First-principles data

formula & system & functional & remark & result \\
\hline
InAlP$_{2}$ in the P-4m2 structure with 6.25% substitution of In by Mg (6.8×10²⁰ cm⁻³) & ordered alloy, periodically repeated neutral dopants, lattice constants fixed at the undoped r2SCAN values & DFT-r2SCAN & the same calculation in HSE06 missed its lab check & relative change in the optical effective mass due to spin-orbit coupling for the undoped host at the same hole density in the rigid-band approximation 3 % \\
Pmc21 MgZnO$_{2}$ doped with 2.6×10^21 cm^-3 Ce on Mg sites (12.5% substitution) & ordered alloy, periodically repeated neutral dopants, lattice constants fixed at the undoped r2SCAN values & DFT-r2SCAN & the same calculation in HSE06 missed its lab check & relative change in optical effective mass due to spin-orbit coupling for the undoped host with rigid bands at the same electron density 0.0 % \\
GaP (F-43m) with a substitutional tin concentration of 1.5×10²¹ cm⁻³ (6.25% of the gallium sublattice) & periodically repeated neutral dopants, lattice constants fixed at the undoped r2SCAN values & DFT-r2SCAN & the same calculation in HSE06 missed its lab check & relative change in optical effective mass due to spin-orbit coupling for the undoped host with rigid bands at the same electron density 0.0 % \\
Hf-doped MgZnO$_{2}$ (Pmc2₁) with 3.12% of the Mg sites replaced by Hf (6.6×10²⁰ cm⁻³) & ordered alloy, periodically repeated neutral dopants, lattice constants fixed at the undoped r2SCAN values & DFT-r2SCAN & the same calculation in HSE06 missed its lab check & relative change in optical effective mass due to spin-orbit coupling for the undoped host with rigid bands at the same electron density 0.0 % \\
P-site-doped AlP (F-43m) with 7.6×10²⁰ S atoms per cm³ (3.12% of that sublattice) & periodically repeated neutral dopants, lattice constants fixed at the undoped r2SCAN values & DFT-r2SCAN & the same calculation in HSE06 missed its lab check & relative change in optical effective mass due to spin-orbit coupling for the undoped host with rigid bands at the same electron density 0.0 % \\
Si3Ge (P-4m2) with Sb on 1.04% of the Si sites (3.8×10²⁰ cm⁻³) & ordered alloy, periodic array of neutral dopants, site beside 2 Si and 2 Ge, at the undoped r2SCAN lattice, site symmetry mm2 & DFT-r2SCAN & the same calculation in HSE06 missed its lab check; another form is close in energy, and other methods may prefer it & relative change in optical effective mass due to spin-orbit coupling for the undoped host with rigid bands at the same electron density 0.0 % \\
Zn$_{2}$SnO$_{4}$ (P$_{4122}$) with 6.25% of the Zn sites occupied by In (1.5×10²¹ cm⁻³) & periodic array of neutral dopants, site beside 6 O, at the undoped r2SCAN lattice, site symmetry 2 & DFT-r2SCAN & the same calculation in HSE06 missed its lab check; another form is close in energy, and other methods may prefer it & relative change in optical effective mass due to spin-orbit coupling for the undoped host with rigid bands at the same electron density 0.0 % \\
Al-site-doped AlP (F-43m) with 3.8×10²⁰ Zn atoms per cm³ (1.56% of that sublattice) & periodically repeated neutral dopants, lattice constants fixed at the undoped r2SCAN values & DFT-r2SCAN & the same calculation in HSE06 missed its lab check & relative change in the optical effective mass due to spin-orbit coupling for the undoped host at the same hole density in the rigid-band approximation 8 % \\
Sb-substituted cubic SrTiO$_{3}$ (Pm-3m) ([Sb] = 1.0×10²¹ cm⁻³, 6.25% of Ti sites) & periodically repeated neutral dopants, lattice constants fixed at the undoped r2SCAN values & DFT-r2SCAN & the same calculation in HSE06 missed its lab check; forms that distort the whole host were lower & relative change in optical effective mass due to spin-orbit coupling for the undoped host with rigid bands at the same electron density 1 % \\
Sn-substituted cubic BN (F-43m) ([Sn] = 1.3×10²¹ cm⁻³, 1.56% of B sites) & periodically repeated neutral dopants, lattice constants fixed at the undoped r2SCAN values & DFT-r2SCAN & the same calculation in HSE06 missed its lab check & relative change in optical effective mass due to spin-orbit coupling for the undoped host with rigid bands at the same electron density 0.0 % \\
anatase TiO2 (I41/amd) with Ta on 1.56% of the Ti sites (4.6×10²⁰ cm⁻³) & periodic array of neutral dopants, at the undoped r2SCAN lattice & DFT-r2SCAN & the same calculation in HSE06 missed its lab check & relative change in optical effective mass due to spin-orbit coupling for the undoped host with rigid bands at the same electron density 0.0 % \\
As-site-doped AlAs (F-43m) with 6.8×10²⁰ S atoms per cm³ (3.12% of that sublattice) & periodically repeated neutral dopants, lattice constants fixed at the undoped r2SCAN values & DFT-r2SCAN & the same calculation in HSE06 missed its lab check & relative change in optical effective mass due to spin-orbit coupling for the undoped host with rigid bands at the same electron density 0.0 % \\
In-site-doped InAs (F-43m) with 5.6×10²⁰ Mn atoms per cm³ (3.12% of that sublattice) & periodic dopants (q = 0), undoped r2SCAN+rVV10 cell & DFT-r2SCAN & the same calculation in HSE06 missed its lab check & relative change in the optical effective mass due to spin-orbit coupling for the undoped host at the same hole density in the rigid-band approximation 24 % \\
diamond (Fd-3m structure) in which antimony substitutes for 3.12% of the carbon atoms (5.5×10²¹ impurities per cubic centimeter) & periodically repeated neutral dopants, lattice constants fixed at the undoped r2SCAN values & DFT-r2SCAN & the same calculation in HSE06 missed its lab check & relative change in optical effective mass due to spin-orbit coupling for the undoped host with rigid bands at the same electron density 0.0 % \\
Zn$_{2}$SnO$_{4}$ (P$_{4122}$) with 6.25% of the Zn sites occupied by Mo (1.5×10²¹ cm⁻³) & periodic array of neutral dopants, site beside 6 O, at the undoped r2SCAN lattice & DFT-r2SCAN & the same calculation in HSE06 missed its lab check & relative change in optical effective mass due to spin-orbit coupling for the undoped host with rigid bands at the same electron density 0.0 % \\
GaSb (F-43m) with a substitutional silicon concentration of 1.1×10²¹ cm⁻³ (6.25% of the antimony sublattice) & periodic dopants (q = 0), undoped r2SCAN+rVV10 cell & DFT-r2SCAN & the same calculation in HSE06 missed its lab check & relative change in the optical effective mass due to spin-orbit coupling for the undoped host at the same hole density in the rigid-band approximation 29 % \\